DFT results

crystal  symmetry  method  rigidity modulus [GPa]  Young's modulus (Y) [GPa]
Sc2W3Si4  Pnma  r2SCAN meta-GGA  112  280
chalcopyrite copper thiogallate  -  r2SCAN+rVV10  39  102
Sc2ZrTe4  C2/m  r2SCAN meta-GGA  32  79
Ba2Sr2As2O  I4/mmm  r2SCAN meta-GGA  31  76